DFT results

- tetragonal CeO$_{2}$ (ceria) (space group #141), (001) face, 5.9 Å slab: MACE-MPA-0 (machine-learned potential) surface energy γ 0.72 J m⁻² [lab value: CeO2 (Fm-3m): mean surface energy 1.16 J/m² (surface enthalpy, anhydrous surface, averaged over facets, calorimetry on nanoparticles)]
- rhombohedral Co-Pt-Pd-Ni compound Co$_{3}$PtPd$_{8}$Ni$_{4}$ (space group #160): EAM (force field) Voigt–Reuss–Hill shear modulus 57.39 GPa, VRH Young's modulus 155.9 GPa, elastic constant C$_{11}$ 278.0 GPa, elastic constant C$_{12}$ 145.9 GPa, elastic constant C$_{13}$ 129.3 GPa, elastic constant C$_{33}$ 288.7 GPa
- InTe (space group I4/mcm), Br substituting for Te, under +1% of biaxial strain in the (001) plane, 1 in 16: DFT (PBEsol) (remark: doubtful) substitutional energy -0.15 eV
- rock-salt zirconium nitride, neutral vacancy on the Zr sublattice, 32-atom simulation cell, Zr-rich chemical potentials: WC (remark: doubtful: it includes the strain energy of another functional's geometry) defect formation enthalpy ΔH$_{f}$ 3.68 eV
- tetragonal Cd$_{3}$S$_{2}$Te (space group #119): DFT (PBE) cell parameter a 4.365 Å, c 18.36 Å, crystal density 5.022 g/cm³, average nearest-neighbor distance 2.631 Å, Te–neighbour distance averaged over the 4 closest atoms 2.818 Å
- monoclinic PtNiGe$_{2}$ (platinum nickel germanide) (space group #11): r2SCAN+rVV10 average DOS within approximately ±0.2 eV of the Fermi level 0.359 states/eV per atom
- orthorhombic ordered Sb$_{0.5}$PAs$_{0.5}$Ga (space group #44), (100) face, 7.8 Å slab: DFT (PBE) average nearest-neighbor distance 2.465 Å, film thickness t from the outermost nuclear positions 6.405 Å, closest atom–atom distance 2.368 Å
- trigonal MgZn$_{5}$O$_{6}$ (magnesium zinc oxide) (space group #156), Ga substituting for Zn (site 2 of 5), on 1 of 15 sublattice sites: DFT (r2SCAN) substitutional energy 0.09 eV
- trigonal BaCd$_{2}$Sb$_{2}$ (barium cadmium antimonide) (space group #164), (10$\bar{1}$1) face, 7.3 Å slab: DFT (LDA) (remark: doubtful: it includes the strain energy of another functional's geometry) surface energy γ 0.43 J m⁻²
- monoclinic Mo$_{6}$C$_{5}$ (molybdenum carbide) (space group #12), (110) face, 13.3 Å slab: DFT (r2SCAN) electron work function 3.92 eV
- tetragonal Ta-Ga-Al compound TaGa$_{2}$Al (space group #119), (100) face, 5.7 Å slab: DFT (PBE) (remark: doubtful: it includes the strain energy of another functional's geometry) surface energy γ 1.78 J m⁻²
- In6As2SbP3 (space group Cm): DFT (PBE) average DOS within approximately ±0.4 eV of the Fermi level 0.431 states/eV per atom
- Ti4CN (space group I-4m2), O substituting for N, 1 in 5: DFT (PBEsol) average DOS within approximately ±0.4 eV of the Fermi level 0.564 states/eV per atom
- monoclinic ordered SnS$_{0.5}$SeTe$_{0.5}$ (space group #6): r2SCAN+D3(BJ) average interlayer distance d 6.348 Å
- hexagonal Li$_{3}$Bi (lithium bismuthide) (space group #194), (0001) face, 17.0 Å slab: HSE06+D3(BJ) ionization potential 3.33 eV [lab value: Li3Bi (Fm-3m): ionisation energy 3.6 eV (photoemissive threshold)]
- rhombohedral Ta-Al compound TaAl (space group #166), neutral vacancy on the Ta sublattice, 32-atom simulation cell, Ta-rich chemical potentials: DFT (PBE) (remark: doubtful) defect formation enthalpy ΔH$_{f}$ 1.94 eV